First-principles data

a (110)-oriented double perovskite Ba2YOsO6 surface (5.9 Å thick) was studied in r2SCAN meta-GGA (remark: not the ground state), where its E_vac − E_CBM equals 2.66 eV.

Mg substituting for Cd (next to 3 S and 1 Se) in Cd2Zn3SSe4 (R3m) (1 in 8) was studied in r2SCAN meta-GGA, where its unit cell dimension a equals 4.085 Å, its length of lattice vector c equals 50.40 Å, its avg. dopant–NN distance (4 neighbors) equals 2.483 Å and its per-atom volume change ΔV/V_0 equals -0.533 %.